DFT results

We ran r2SCAN on Y2InH2 (I4/mmm) and found that its mean atomic volume is 17.5 A^3/atom. We ran HSE06 on chalcopyrite CdSiAs2 (I-42d) and found that its mean atomic volume is 24.0 A^3/atom.